(112) CoSn$_{2}$ surface (C2/m)
functional: r2SCAN
E$_{surf}$: 0.95 J m-2

Sb$_{4}$(TeO$_{4}$)(PO$_{4}$)$_{3}$ (Cm)
functional: vdW-DF-cx
volumetric mass density: 4.64 g/cm^3
energy relative to the most stable decomposition products: 102 meV/atom

wurtzite-stannite Cu$_{2}$CdSiS$_{4}$, face: (1 1 0), atoms: as cut
functional: a search for surface states (r2SCAN)
calculated part of the energy gap E$_{g}$ taken up by surface states: 0.57 eV
calculated energy by which filled surface states extend into the bandgap: 0.00 eV
calculated in-gap extent of unoccupied surface states below the bulk CBM: 0.57 eV

Y$_{18}$Cu$_{6}$ZrSi$_{5}$S$_{42}$ (R3)
functional: r2SCANh
formation energy per atom: -1.83 eV atom⁻¹

(021) Cu$_{3}$Ga surface (Pmmn)
functional: r2SCAN
E$_{surf}$: 1.25 J m-2

Li$_{5}$Ga$_{4}$ (P-3m1)
functional: r2SCAN+rVV10
volume: 14.6 Å³/atom

Tl16Hg7NbTe16 (P1)
functional: HSE06
calculated lowest direct bandgap: 0.92 eV

SrP$_{3}$ (C2/m)
functional: r2SCAN+rVV10
calculated band gap E$_{g}$: 0.51 eV